r2SCAN meta-GGA predicts that 4H-SiC (P63mc) doped with vanadium to 1.3×10²¹ cm⁻³ (2.78% of the carbon sites) (periodic array of neutral dopants, hexagonal site beside 4 Si, at the undoped r2SCAN lattice, site symmetry m, no SOC) (remark: not checked against measurements; another form is close in energy, and other methods may prefer it) has a theoretical centre of the second-lowest majority-spin V d defect level in the gap relative to the valence-band edge of 1.41 eV, a theoretical bottom of the second-lowest majority-spin V d level in the gap (above the valence band edge) of 0.93 eV, a theoretical top of the second-lowest majority-spin V d level in the gap (above the valence band edge) of 1.60 eV, a second-lowest majority-spin V-d gap level occupancy of 100 % and a share on V of the second-lowest majority-spin V d level in the gap of 67 %.